First-principles data

## clean monoclinic ZrO2(-111) slab, Cl atom (in Cl2P; bonded to P, and to Zr of the surface; one of 2 alike) of reacted PCl3 (split into Cl2P (on O and Zr) and Cl (on Zr)), areal coverage of 0.75 per square nanometer
HSE06 ΔSCF on r²SCAN+rVV10 geometries results
remark: not checked against measurements; other products may be lower
Cl 2p3/2 XPS chemical shift referenced to the Cl atom bonded to P in the free PCl3 molecule: -1.66 eV

## GaAlAs2 (P-4m2) with Cd on 12.5% of the Al sites (1.4×10²¹ cm⁻³), ordered alloy, periodic array of neutral dopants, at the undoped r2SCAN lattice, no spin-orbit coupling
HSE06 on r²SCAN geometries results
remark: not checked against measurements
energy shift upon doping of the lowest component of the split valence band maximum: -0.768 eV
SW of the lowest VBM sublevel: 9 %
doping-induced shift of the second-lowest sublevel of the split valence band edge: 0.196 eV
spectral weight of the second-lowest VBM-derived level: 88 %

## iron substituting for gallium near the interface of amorphous Al2O3 on amorphous InGa3Zn2O8, d = 0.4 Å from interface 1 into a-InGa3Zn2O8, local coordination 4 × O
HSE06 results
remark: one site in one model
net spin moment of the cell at charge +2: 3 μB
distance from the Fe atom to its nearest bonded neighbor, O, in the +2 charge state: 1.669 Å
Q(Fe) from IAO analysis, charge state +2: 1.71 e
max. Hirshfeld spin per atom (Fe, q = +2): 2.52 μB

## diamond cubic Si (Fd-3m), nearest-neighbor N_i–As_Si pair, spin magnetic moments of 1 and 0 μB in charge states +1 and 0, respectively
r²SCAN results
remark: one charge is never the lowest (negative U); one charge would lose its carrier to a band; such energies were too low in their lab check
Eem^vert (e⁻ capture, initial q = +1): 0.50 eV
vertical valence-band-to-defect transition energy, initial charge +1: 0.28 eV

## the reaction O3* → O2* + O* on Rh(111) precovered with 1.3 (Cp) per nm², 1.57 nm² cell
harmonic transition-state theory on optB88-vdW//rev-vdW-DF2 results
remark: the same calculation in rev-vdW-DF2 missed its lab check on clean surfaces' barriers; no saddle, as the path falls straight to the products; may be too fast, as any rise to the separated fragments isn't counted; a reactant or product has no intact minimum
log10(k_rev/s⁻¹) at 300 °C, per site at unit coverages: -6.4

## diamond (C), nearest-neighbor C_i–Si_C pair, charge +1, spin 1/2, about Cs symmetry, nucleus: C with 4 C at 1.48 to 1.58 Å, 2.18 Å from the atom with the most spin, mean of 2 alike
DD-PBE0 on HSE06 geometries results
¹³C Fermi contact term a: 26.5 MHz
axial component b of the carbon-13 hyperfine tensor (A∥ = a + 2b): 2.52 MHz
spin density integrated over the atom's Voronoi cell: 0.019 electrons

## gaseous LaH(OiPr)2, name: hydridodiisopropoxolanthanum
PBE0-D3(BJ)//ωB97X-D3(BJ) results
remark: not checked against measurements
ionisation energy (vertical): 7.89 eV
IP_ad (cation rearranges during geometry optimization): 6.59 eV
E(neutral) − E(anion) with both at the neutral equilibrium geometry: 0.55 eV
electron affinity E(optimized neutral) − E(optimized anion): 0.60 eV
vertical detachment energy of the anion: 0.71 eV

## Mo (Im-3m), ordered alloy formed by replacing 1 out of every 16 Mo atoms with Cr, uncharged Mo15Cr ordered cell, symmetry Pm-3m
r²SCAN results
average lattice parameter a referred to the host unit cell: 3.135 Å